First-principles data

Task: estimate the transition-state theory on r2SCAN+rVV10 result for the reaction Si-O + H2 → Si-H + H-O of one molecule with one Si-O bond in organosilicate glass (SiCOH) with two methyl groups to three Si (modelled as Si27C18O45H54) (at one 1.63 Å bond picked for a low product, with the attacked Si bonded to 3 O and 1 C, and the leaving O to 2 Si at an angle of 140° to the bond) (remark: not checked against measurements; the glass is a bond-switching model; no tunnelling or back reaction).
Answer: log10 of the frequency factor in s⁻¹ at 900 °C, zero-point term included 9.1

Q: What does DFT (r2SCAN) give for a Zn atom (bonded to 4 O; 3.92 Å from the defect) at an O vacancy (charge +2; the missing O was bonded to 4 Zn; nearest metals Zn at 2.1 Å, Zn at 2.5 Å, Zn at 2.6 Å, Zn at 2.7 Å and Zn at 3.7 Å) in amorphous In-Zn oxide (In:Zn = 1:5) (remark: not checked against measurements; a learned potential made the glass; includes a lasting rearrangement of the glass; without the cell's charged background, about 0.2 eV higher per unit of positive charge; with the core hole its sign may differ)?
A: The initial-state Zn 1s core-level binding energy shift relative to the Zn average in the defect-free film is 0.08 eV and the ΔEB(Zn 1s, initial state) with respect to the same site in the defect-free cell is -0.12 eV.

Q: What does rev-vdW-DF2//r2SCAN+rVV10 give for the reaction MoOF3* + H2 → MoHF3(OH)* on amorphous SiO2 surface of 4.1 OH/nm² carrying the O-MoOF3* product of the MoOF4 step O-H* + MoOF4 → O-MoOF3* + HF (1.45 nm² supercell) (remark: not checked against measurements; one patch of a glass that a learned potential made; the slab has a lower form)?
A: The activation barrier from the adsorbed state is 2.32 eV, the saddle-point energy relative to the isolated reactants is 2.21 eV and the energy change of reaction from isolated reactants to adsorbed products is 1.27 eV.

Task: estimate the scalar-relativistic MP2 result for an isolated pair of neutral Mg and Br atoms (lowest electronic state found, relative to the separate atoms) (remark: not checked against measurements).
Answer: pair potential V(r) at r = 0.5 Å 868.5 eV, pair potential V(r) at r = 0.7 Å 295.5 eV, pair potential V(r) at r = 0.8 Å 178.6 eV, pair potential V(r) at r = 0.9 Å 113.6 eV, pair potential V(r) at r = 1 Å 75.65 eV and pair potential V(r) at r = 1.1 Å 51.88 eV

Q: What does r2SCAN with semicore states give for an O atom (bonded to 1 In, 2 Ga and 1 Zn at 1.89 to 2.24 Å) in InGaZnO4 (amorphous, quench rate = 270 K/ps) (defect-free, melt-quenched sample 2) (remark: such values missed their lab check; a learned potential made the glass)?
A: The nuclear quadrupole coupling constant C_Q of ¹⁷O is 1.78 MHz.

Q: What does r2SCAN+rVV10 give for Al(NMe2)3 adsorbed on bare α-Al2O3(0001) (molecular adsorption, coverage 0.73 nm⁻²) (remark: partly dissociated, with a bond stretched by over 18%)?
A: The adsorbate charge state from Bader charge analysis (net charge, electron gain negative) is 0.06 e and the vacuum level shift upon adsorption is -0.62 eV.

Q: What does harmonic transition-state theory on rev-vdW-DF2 give for the reaction chain-C6* → 2 CCC* on Al/Co-terminated CoAl(110) (chain-C6: a chain of bare carbon atoms) (remark: this method missed its lab check on barriers; the program warned about an electronic state)?
A: The log10 of the site-normalized backward rate constant in s⁻¹ at unit coverages, 300 °C is -0.7.

Task: estimate the transition-state theory on rev-vdW-DF2//r2SCAN+rVV10 result for the reaction [C6H13S]* + Hf(NMe2)4 → NMe2* + [C6H13S]Hf(NMe2)3 (Hf(NMe2)4 = tetrakis(dimethylamido)hafnium) at a full inhibitor layer of hexanethiol (bound by HexSH → C6H13S* + ½ H2; 5.7 per nm²) on clean Ru(0001) (10 Pa gas pressure, 1.57 nm² cell) (remark: not checked against measurements; from a constrained structure, not a true saddle; with estimated vibrations).
Answer: base-10 logarithm of the unimolecular rate constant from the adsorbed state in s⁻¹ at 250 °C -65.8

Task: estimate the ωB97M-V//ωB97X-D3(BJ) result for gaseous SnMe(NMe2)2 (name: bis(dimethylamido)(methyl)tin).
Answer: change in anion energy upon geometry optimization from the neutral structure -0.62 eV

Q: What does DFT (r2SCAN) give for an O atom (bonded to 3 Ga; 3.16 Å from the defect) at an O vacancy (charge 0; the missing O was bonded to 2 Ga and 2 Zn; nearest metals Ga at 1.5 Å, Ga at 1.7 Å, Zn at 2.5 Å, Zn at 2.6 Å and Ga at 3.3 Å) in amorphous Ga-Zn oxide (Ga:Zn = 5:1) (remark: such values missed their lab check; a learned potential made the glass)?
A: The nuclear quadrupole coupling constant C_Q of ¹⁷O is 5.37 MHz and the ηQ is 0.40.

Q: What does hybrid DFT (HSE06) give for C on Si's site near the interface of SiO2 on 4H-SiC(1-100) (2.0 Å into the 4H-SiC from interface 1, at a site bonded to 4 C) (remark: one site in one model)?
A: The net spin magnetic moment in charge state +2 is 0.00 Bohr magnetons, the minimum bond length at the C atom (C–C bond), charge state +2 is 1.462 Å and the net atomic charge on the C atom from IAO population analysis, charge state +2 is 0.16 e.

Q: What does ωB97M-V without VV10//ωB97X-D3(BJ) give for gaseous SbH2Me (name: dihydrido(methyl)antimony) (remark: not checked against measurements)?
A: The isotropic static electronic polarizability is 8.80 Å^3.

Task: estimate the hybrid DFT (HSE06) result for a vacancy–hydrogen defect pair (V_Ga–H_i) in cubic GaP (lowest formation energy configuration for each q) (remark: not checked against measurements).
Answer: (-1/-2) charge transition level above the VBM at -1.5% hydrostatic volume change 0.773 eV, (-1/-2) charge transition level above the VBM at +1.5% hydrostatic volume change 0.811 eV, (-1/-2) transition level above the valence band maximum under +2% biaxial (001) in-plane strain, for the lowest-energy orientation 0.728 eV, CTL (-1/-2) from the valence band edge at -1% strain, [110] uniaxial loading, most favourable orientation 0.742 eV and CTL (-1/-2) from the valence band edge at +1% strain, [110] uniaxial loading, most favourable orientation 0.784 eV

Q: What does a collision-limit estimate on r2SCAN-D4//PBE0-D3(BJ) with Lindemann falloff give for the gas-phase reaction CH3NCHC(CH2)OH → CH2NCHC(CH2)OH + H (remark: not checked against measurements)?
A: The log10 of the upper limit to the rate constant in s⁻¹ at 300 °C in 100 Pa of N2 is -12.8.

Q: What does r2SCAN+rVV10 give for O3 adsorbed on chlorinated monoclinic HfO2(-111), with 2.3 terminal Cl and 6.9 bridging Cl per nm² (coverage 0.76 per nm², intact) (remark: at best metastable, as a reacted form is lower in r2SCAN+rVV10)?
A: The adsorption-induced deformation energy of the surface is 0.01 eV, the deformation energy of the adsorbate is 0.00 eV, the interaction energy of the deformed adsorbate and surface is -0.28 eV, the nonlocal dispersion component of E_ads is -0.15 eV, the ΔZPVE upon adsorption is 0.03 eV and the highest adsorbate harmonic frequency is 1226 cm-1.

Task: estimate the HISS result for palladium replacing silicon (Pd_Si) in zinc-blende Si0.5Ge0.5 (F-43m, No. 216) (atomically ordered alloy, net magnetization 1 μB/cell (q = -1), 0 μB/cell (q = -2)) (remark: the spin is unsure; such values missed their lab check).
Answer: FWHM at 0 K of the luminescence from hole capture by a centre of charge -2 0.12 eV

Q: What does DFT (r2SCAN) give for polar orthorhombic (space group No. 29) HfO2 co-substituted with Gd (12.5% of cation sites) and Ti (6.25% of cation sites) plus compensating O-site vacancies (3.12% of O sites) (σ = 0, single SQS configuration, Hf26Gd4Ti2O62) (remark: not checked against measurements; the polar phase is strongly distorted)?
A: The lattice parameter a is 5.229 Å, the unit-cell dimension along the b axis is 5.092 Å and the unit-cell parameter c is 5.103 Å.

Q: What does ωB97M-V//ωB97X-D3(BJ) give for the gas-phase dissociation tBuCOOH → (CH3)2CC(O)OH + CH3 (parent molecule: pivalic acid) (remark: not checked against measurements)?
A: The bond dissociation energy at 0 K is 3.31 eV.

Task: estimate the ωB97M-V//ωB97X-D3(BJ) result for gaseous InMe2(tBu) (name: (tert-butyl)dimethylindium).
Answer: C 2p character of the vertically ionized orbital 63 %, H 1s character of the vertically ionized orbital 16 %, In 5p character of the vertically ionized orbital 12 % and root-mean-square (RMS) radius of the orbital from which the electron is removed in vertical ionization 2.1 Å

Q: What does rev-vdW-DF2 give for N/Ti-terminated TiN(100) with adsorbed Ti(HBr)(NH2)Br2 (remark: this method missed its lab check)?
A: The formation energy taking Ti(s), HBr(g), NH3(g) and H2(g) as the reference states is -5.96 eV.

Q: What does PBEsol ΔSCF on r2SCAN+rVV10 geometries give for a Sn atom (bonded to 3 N and C) of gaseous (tert-butyl)tris(dimethylamido)tin (Sn(tBu)(NMe2)3) (molecule in vacuo)?
A: The core-level Sn 3d5/2 binding-energy shift (relative to Sn bonded to 4 C in gaseous SnMe4) is -0.09 eV.

Task: estimate the LAK ΔSCF on r2SCAN geometries result for a Zn atom (neighbours O at 1.89, 1.96, 2.03 and 2.20 Å; nearest metal Zn at 2.76 Å) in amorphous In-Ga-Zn oxide (In:Ga:Zn = 2:1:1) (defect-free, quenched sample 4) (remark: not checked against measurements; a learned potential made the glass).
Answer: Zn 2p BE shift vs. mean Zn BE of the defect-free film 0.11 eV

Q: What does optB88-vdW//rev-vdW-DF2 give for WOI(ads) → WO(ads) + I(ads) on the W(110) surface (remark: this method puts whole depositions too far uphill)?
A: The ΔE of reaction with adsorbates at infinite separation is 0.35 eV.

Q: What does r2SCAN with a full core hole give for an O atom (neighbours Zn at 1.98 Å (which has 4 O), In at 2.03 Å (4 O), In at 2.31 Å (7 O), In at 2.35 Å (6 O)) in amorphous 5:1:6 indium-gallium-zinc oxide (sample 2, generated by quenching, no defect introduced, smeared by 1 eV, energy axis anchored to the peak position measured for ZnO) (remark: such values missed their lab check; a learned potential made the glass)?
A: The photon energy at which the O K-edge absorption cross section first reaches 0.25 Mb is 530.72 eV, the centroid energy of the O K-edge absorption spectrum between 528 and 548 eV is 538.59 eV, the X-ray absorption peak energy Ep (O K edge, 1st of 3 peaks) is 533.2 eV, the energy of the 2nd of 3 peaks in the O K-edge XANES is 538.4 eV and the O K-edge absorption peak energy (3rd of 3 peaks) is 546.1 eV.

Task: estimate the rev-vdW-DF2//r2SCAN+rVV10 result for the ligand transfer F* + BCl3 → Cl* + BFCl2, which hands Cl to a top Mg atom (originally bonded to 5 F) on MgF2(110) slab (1.58 nm² surface cell) (remark: not checked against measurements; the ligand ends on another atom).
Answer: E_rxn, isolated reactants to isolated products -0.14 eV

Q: What does DFT (r2SCAN) give for a V_O–H complex near the a-Al2O3/bixbyite In2O3(001) interface (7.3 Å away from interface 1, within the bixbyite In2O3) (remark: one site in one model; one charge is only metastable; the passivant doesn't stay bonded at the defect; its depth differs with its charge; the same calculation in HSE06 missed its lab check)?
A: The +3/+2 transition level above the VBM of bixbyite In2O3 is 2.34 eV.

Task: estimate the DFT (LDA) result for polar orthorhombic (Pca21) ZrO2 with Ce on 12.5% of the cation sites ((001) film at +2% biaxial strain, one quasi-random Zr28Ce4O64 cell, single domain, axis 1 the long one and 3 along the polarization as counted from fluorite) (remark: not checked against measurements).
Answer: e33 piezoelectric coefficient -2.53 C m⁻², e31 piezoelectric coefficient -1.99 C m⁻², e32 piezoelectric coefficient -1.79 C m⁻², e15 piezoelectric coefficient -0.32 C m⁻² and e24 piezoelectric coefficient 0.64 C m⁻²

Task: estimate the ωB97M-V//r2SCAN+rVV10 result for the reaction [C4H9S]* + MoO2Cl2 → Cl* + [C4H9S]MoO2Cl at a full inhibitor layer of butanethiol (bound by BuSH + OH* → C4H9S* + H2O; 3.1 per nm²) on a-Ta2O5 with an OH site density of 4.7 sites/nm² (1.27 nm² supercell) (remark: not checked against measurements; one patch of a glass that a learned potential made; the slab has a lower form).
Answer: energy change of reaction from isolated reactants to adsorbed products -1.13 eV and ΔE, separated reactants → separated products 0.08 eV

Q: What does r2SCAN+rVV10 give for GaN in the flat-layer P6_3/mmc-type hexagonal structure (planarity imposed), 33.3% of cation sites occupied by La (σ = 0, single SQS configuration, Ga32La16N48) (remark: the same calculation in HSE06 missed its lab check)?
A: The calculated Eg (counting any defect levels) is 1.2 eV.

Task: estimate the hybrid DFT (HSE06) result for interstitial chromium (Cr_i) in CuAu-I ordered In0.5Ga0.5As (alloy with ordered site occupancies, in the most stable geometry found along its diffusion pathway) (remark: a rival form or path lies close; not checked against measurements).
Answer: relaxation volume at charge +1, Fermi level at the top of the valence band 14.8 Å^3 and Ω_rel for q = +1 with EF at the conduction-band minimum 31.5 Å^3

Q: What does PBE0-D3(BJ)//ωB97X-D3(BJ) give for the gas-phase ion-pair formation e⁻ + SnCl(NMe2)2 → SnCl(NMe2)⁺ + NMe2⁻ + e⁻ (remark: not checked against measurements; a structure keeps a stray imaginary mode)?
A: The thermochemical threshold at 0 K is 8.05 eV.

Task: estimate the rev-vdW-DF2 result for the loss of one H atom from adsorbed CHCHNH2 to the Al/Ni-terminated NiAl(110) surface, leaving CHCHNH* and H*.
Answer: TS N···H distance (bond cleavage) 1.37 Å, ν‡ (magnitude of the imaginary frequency, fixed slab) 1063 cm-1, Bader charge on the adsorbate in the transition state (net) -0.95 e and zero-point vibrational energy correction to the forward reaction barrier -0.19 eV